{"formula": "antiparallel bilayer of Bi2Se3 on InSe midway between AbbA BaCbA and AbbA CbAcB stacking", "case": "stacking listed bottom to top, anions in uppercase, layers strained to a common in-plane lattice constant", "xc": "DFT-LDA", "remark": "not checked against measurements", "energy relative to AbbA BaCbA stacking [meV per unit cell]": 12.52, "perpendicular distance between facing atomic planes of neighbouring layers [Å]": 2.885, "change in electrostatic potential from the bottom vacuum to the top vacuum [mV]": -18.4}